Simulation summary

Crystal; Case; Functional; Remark; C_Q(¹⁷O) [MHz]; EFG asymmetry parameter η
amorphous InGaZnO₄ generated with a cooling rate of 3 K/ps; "O atom (bonded to 2 In and 1 Zn; to 2 In and 2 Zn without the defect; 1.69 Å from the defect) at an O vacancy (charge +2; the missing O was bonded to 2 In and 2 Zn; nearest metals Zn at 2.1 Å, In at 2.2 Å, In at 2.3 Å, Zn at 2.5 Å and Ga at 2.7 Å)"; DFT-r2SCAN; "such values missed their lab check; a learned potential made the glass; includes a lasting rearrangement of the glass"; 5.01; 0.18